Simulation summary

[DFT (r2SCAN)] Cr at the Σ5 (310)[001] symmetric tilt grain boundary in bcc Mo, most stable interstitial site, one solute atom per 0.78 nm² (remark: this method missed its lab check): segregation energy ΔE_seg from a bulk Mo substitutional site (negative if bound) = 1.00 eV